Simulation summary

According to r2SCAN, NaCuS [P63/mmc] has a mean lattice thermal conductivity at 300 K of 3.377 W/(m K), a lattice thermal conductivity across the c axis at 300 K of 4.361 W/(m K), a lattice thermal conductivity along the c axis at 300 K of 1.409 W/(m K) and a mean lattice thermal conductivity at 300 K with a single isotope of each element of 3.416 W/(m K).
According to HSE06, rhombohedral Zn2CaSi [R-3m] has a formation energy of -0.10 eV/atom.